Computed values

AM05 gives ordered NbGa₀.₅Al₁.₅ [R3̄m, No. 166] a volume of 15 Å³/atom.